r2SCAN predicts that the (210) surface of Pd6Se [Pnma] has a vacuum work function of 4.84 eV. r2SCAN gives the (001) surface of Co<sub>4</sub>Mn<sub>2</sub>SiP [P4/mmm, tetragonal] a vacuum work function of 3.89 eV.